DFT results

Within r2SCAN+rVV10 with HSE06 band edges, F on Se's site in Cd3Se2S (Cc) (site 4a at 0.38 0.25 0.63, in the growth that favours it most) is found to have a formation energy (charge +1, Fermi level at VBM) of -0.14 eV, a formation energy (charge 0, Fermi level at VBM) of 1.53 eV and a formation energy (charge -1, Fermi level at VBM) of 3.23 eV.